DFT results

| compound | case | method | remark | result |
|---|---|---|---|---|
| amorphous oxide with a metal composition of In:Ga:Zn = 1:4:1 | O atom (bonded to 1 In and 2 Ga; to 1 In, 1 Ga and 1 Zn without the defect; 1.41 Å from the defect) at interstitial H (charge -1; as a hydroxyl; nearest metals Ga at 2.3 Å, Ga at 2.5 Å, Ga at 2.5 Å, Ga at 2.9 Å and In at 3.3 Å) | HSE06 on r²SCAN geometries | such values missed their lab check; a learned potential made the glass; metals trap two of the electrons, and in HSE06 such forms are almost never as stable as charge +1; includes a lasting rearrangement of the glass | quadrupole coupling C_Q of ¹⁷O -3.31 MHz |
| indium gallium oxide (amorphous, 1 In per 5 Ga) | O atom (bonded to 3 Ga at 1.79 to 1.98 Å), pristine structure from quench run 5 | r²SCAN | such values missed their lab check; a learned potential made the glass; the sign means little, as η is near 1 | quadrupole coupling C_Q of ¹⁷O 4.12 MHz; field-gradient asymmetry η 0.91 |
| amorphous oxide with a metal composition of In:Ga:Zn = 10:1:1 | O atom (bonded to 3 In and 1 Zn; 2.65 Å from the defect) at an O vacancy holding one H (charge -1; as H on metal; the missing O was bonded to 3 In and 1 Zn; nearest metals In at 2.1 Å, In at 2.1 Å, Zn at 2.2 Å, In at 2.6 Å and Zn at 3.7 Å) | HSE06 on r²SCAN geometries | such values missed their lab check; a learned potential made the glass; it may ionize in a larger cell; metals trap two of the electrons, and in HSE06 such forms are almost never as stable as charge +1 | quadrupole coupling C_Q of ¹⁷O 2.19 MHz |
| amorphous oxide with a metal composition of In:Ga:Zn = 3:1:1 | O atom (bonded to 1 In and 2 Ga; 2.46 Å from the defect) at interstitial H (charge -1; as H on metal; nearest metals In at 1.7 Å, Ga at 2.4 Å, Ga at 2.9 Å, In at 2.9 Å and In at 3.2 Å) | r²SCAN | such values missed their lab check; a learned potential made the glass; usually not the lowest form at this charge | quadrupole coupling C_Q of ¹⁷O 5.60 MHz; field-gradient asymmetry η 0.41 |
| amorphous oxide with a metal composition of In:Ga:Zn = 2:1:3 | O atom (bonded to 4 Zn; 2.99 Å from the defect) at an O vacancy (charge +2; the missing O was bonded to 1 In, 1 Ga and 2 Zn; nearest metals Zn at 2.1 Å, Zn at 2.3 Å, In at 2.4 Å, Ga at 2.4 Å and Zn at 3.3 Å) | LAK on r²SCAN geometries | such values missed their lab check; a learned potential made the glass | quadrupole coupling C_Q of ¹⁷O -1.71 MHz |
| amorphous oxide with a metal composition of In:Ga:Zn = 3:2:1 | O atom (bonded to 1 In and 2 Ga; 2.69 Å from the defect) at interstitial H (charge +1; as a hydroxyl; nearest metals Ga at 2.3 Å, Zn at 2.5 Å, Ga at 2.7 Å, In at 2.7 Å and Ga at 3.0 Å) | LAK on r²SCAN geometries | such values missed their lab check; a learned potential made the glass | quadrupole coupling C_Q of ¹⁷O 5.23 MHz |
| amorphous oxide with a metal composition of In:Ga:Zn = 4:1:1 | O atom (bonded to 3 In and 1 Zn at 1.97 to 2.29 Å), pristine structure from quench run 6 | r²SCAN | such values missed their lab check; a learned potential made the glass | quadrupole coupling C_Q of ¹⁷O -2.51 MHz; field-gradient asymmetry η 0.43 |
| amorphous In-Zn oxide (In:Zn = 1:3) | O atom (bonded to 4 Zn; 1.59 Å from the defect) at interstitial H (charge -1; as a hydroxyl; nearest metals Zn at 2.2 Å, Zn at 2.4 Å, Zn at 2.5 Å, Zn at 2.5 Å and Zn at 2.6 Å) | HSE06 on r²SCAN geometries | such values missed their lab check; a learned potential made the glass; it may ionize in a larger cell; metals trap two of the electrons, and in HSE06 such forms are almost never as stable as charge +1 | quadrupole coupling C_Q of ¹⁷O -1.38 MHz |
| indium gallium oxide (amorphous, 3 In per 1 Ga) | O atom (bonded to 2 In and 2 Ga; to 3 In and 1 Ga without the defect; 2.17 Å from the defect) at an O vacancy (charge +2; the missing O was bonded to 2 In and 2 Ga; nearest metals Ga at 2.3 Å, In at 2.3 Å, Ga at 2.4 Å, In at 2.6 Å and Ga at 3.4 Å) | r²SCAN | such values missed their lab check; a learned potential made the glass; includes a lasting rearrangement of the glass | quadrupole coupling C_Q of ¹⁷O -2.63 MHz; field-gradient asymmetry η 0.28 |
| amorphous InGaZnO4 (cooled at 3 K/ps) | O atom (bonded to 2 In and 1 Ga; 3.64 Å from the defect) at interstitial H (charge -1; as a hydroxyl; nearest metals Ga at 2.4 Å, Ga at 2.4 Å, Zn at 2.6 Å, Ga at 3.2 Å and Ga at 3.3 Å) | LAK on r²SCAN geometries | such values missed their lab check; a learned potential made the glass; it may ionize in a larger cell; metals trap two of the electrons, and in HSE06 such forms are almost never as stable as charge +1 | quadrupole coupling C_Q of ¹⁷O 3.48 MHz |
| amorphous In2O3 | O atom (neighbours In at 2.09 Å (which has 6 O), In at 2.09 Å (6 O), In at 2.11 Å (5 O); 3.87 Å from the defect) at an O vacancy holding one H (charge -1; as H on metal; the missing O was bonded to 3 In; nearest metals In at 1.7 Å, In at 1.9 Å, In at 2.2 Å, In at 3.3 Å and In at 3.7 Å) | HSE06 on r²SCAN geometries | such values missed their lab check; a learned potential made the glass; the structure isn't a minimum in HSE06; it may ionize in a larger cell; metals trap two of the electrons, and in HSE06 such forms are almost never as stable as charge +1; the sign means little, as η is near 1 | quadrupole coupling C_Q of ¹⁷O -1.66 MHz; field-gradient asymmetry η 0.95 |
| amorphous oxide with a metal composition of In:Ga:Zn = 1:3:2 | O atom (bonded to 2 Ga and 1 Zn; to 3 Ga and 1 Zn without the defect; 3.20 Å from the defect) at an O vacancy with one H 2.5 Å away (charge -1; as H on metal; the missing O was bonded to 2 In, 1 Ga and 1 Zn; the metals nearest to the vacant site are In at 1.8 Å, In at 1.9 Å, Ga at 2.3 Å, Zn at 2.5 Å and Zn at 3.7 Å) | LAK on r²SCAN geometries | such values missed their lab check; a learned potential made the glass; metals trap two of the electrons, and in HSE06 such forms are almost never as stable as charge +1 | quadrupole coupling C_Q of ¹⁷O -3.87 MHz |